Computed values

| Formula | Space group | System | Functional | Remark | E_surf [J/m²] | observed |
|---|---|---|---|---|---|---|
| Al2NP | P-4m2 | (100) surface, 5.3 Å film | DFT-PBE | - | 1.2 | - |
| body-centered cubic Mo | - | (110) surface plane, 4.4 Å film | DFT-PBE | doubtful: it includes the strain energy of another functional's geometry | 2.8 | Mo (Im-3m): mean surface energy 1.96 J/m² (solid-vapor, at the melting point) |
| HfPbS3 | Pnma | (010) surface plane, 3.8 Å film | DFT-PBE | - | 0.3 | - |
| AlGaN2 | P3m1 | (11-20) surface, 4.8 Å film | PET-MAD-S 1.6 (machine-learned potential) | - | 2.2 | - |
| zinc-blende AlP | F-43m | (110) surface, 17.5 Å film | PET-OMat-S (machine-learned potential) | - | 0.9 | - |
| AlLaO3 | I4/mcm | (100) surface plane, 10.8 Å film | PBEsol+D3 | doubtful: it includes the strain energy of another functional's geometry | 1.9 | - |
| pyrite-type NiS2 | Pa-3 | (110) surface, 5.9 Å film | DFT-PBEsol | - | 0.7 | - |
| CdHgSe2 | P3m1 | (11-20) surface plane, 6.6 Å film | MACE-MPA-0 (machine-learned potential) | - | 0.2 | - |
| Nb3Te4 | P63/m | (0001) surface plane, 7.3 Å film | DFT-PBE | - | 0.8 | - |
| hexagonal Si2W | - | (0001) surface plane, 6.6 Å film | RPBE | doubtful: it includes the strain energy of another functional's geometry | 1.8 | - |
| Al2AsP | R3m | (11-20) surface plane, 5.9 Å film | PET-OMAD-S+D3(BJ) (machine-learned potential) | - | 1.2 | - |
| AlSb | Cmcm | (100) surface, 10.9 Å film | PBE+D4+SOC | doubtful: it includes the strain energy of another functional's geometry | 0.7 | - |
| Al2PSb | P3m1 | (11-20) surface plane, 18.4 Å film | DFT (LDA) | doubtful: it includes the strain energy of another functional's geometry | 0.6 | - |
| AlNbRu2 | P4/mmm | (110) surface plane, 6.6 Å film | PW91 | doubtful: it includes the strain energy of another functional's geometry | 2.3 | - |
| C40 TaSi2 | P6222 | (0001) surface, 11.0 Å film | DFT-PBE | - | 2.4 | - |
| Sn2Zr | Fddd | (010) surface plane, 12.1 Å film | DFT (LDA) | doubtful: it includes the strain energy of another functional's geometry | 1.4 | - |